First-principles data

Formula, Functional, Remark, Result
P-1 In4Sn3O12(100) on C2/m AlNbO4(110), r2SCAN+rVV10, -, W_sep 1.40 J/m^2; shortest distance across the interface 1.87 angstrom; interface dipole potential step ΔV -0.498 eV
Imm2 SrSi6N8(100) on R-3c Fe2O3(10-11), r2SCAN+rVV10, -, W_sep 2.68 J/m^2; shortest distance across the interface 1.66 angstrom; interface dipole potential step ΔV 0.902 eV
F-43m CdS(111)A on R-3m Bi2Te2S(0001), r2SCAN+rVV10, -, W_sep 0.357 J/m^2; shortest distance across the interface 3.17 angstrom; interface dipole potential step ΔV 0.562 eV
P6/mmm ThNi2(10-11) on Pmc2_1 AlGaN2(010) [wurtzite (10-10)], r2SCAN+rVV10, this method failed a lab check: work of separation, W_sep 3.02 J/m^2
P63mc CdSe(10-10) on Pm-3m CsPbF3(100), r2SCAN+rVV10, -, W_sep 0.317 J/m^2; shortest distance across the interface 2.17 angstrom; interface dipole potential step ΔV 1.26 eV
P63/mmc WSe2(0001) on I-42d CdSnP2(101), r2SCAN+rVV10, -, W_sep 0.372 J/m^2; shortest distance across the interface 2.95 angstrom; interface dipole potential step ΔV -0.279 eV
Fm-3m NaF(100) on I23 Bi12SiO20(100), r2SCAN+rVV10, -, W_sep 0.424 J/m^2; shortest distance across the interface 2.22 angstrom; interface dipole potential step ΔV -0.689 eV
R-3m KLaO2(10-14) on F-43m GaP(110), r2SCAN+rVV10, -, W_sep 0.646 J/m^2; shortest distance across the interface 1.85 angstrom; interface dipole potential step ΔV -1.95 eV